Computed values

* RaCoO6At (P312), neutral O vacancy, 27-atom cell: DFT (r2SCAN) mean outward shift of the defect site's first shell of neighbours 0.035 Å, largest shift of a host atom 0.268 Å
* CsRbTlBi (Imm2), (010) surface, 9.4 Å thick film: HISS computed band gap 0.26 eV
* Nb2IrAl3, (10-10) film, about 9 Å thick (on the ordered crystal's own axes), with Cu for the outermost Al: hybrid DFT (HSE06) work function 4.10 eV
* Rb2SrZn2SeS3 (Cm): DFT (PBEsol) energy of mixing from Rb2SrZn2S4 and Rb2SrZn2Se4 in the C2/m structure -2.602 meV/atom